Calculated properties

Within HSE06@PBE, the (11-20) surface of CaHCl (P63/mmc) (7.7 Å film) is found to have a computed minimum direct energy gap of 4.696 eV.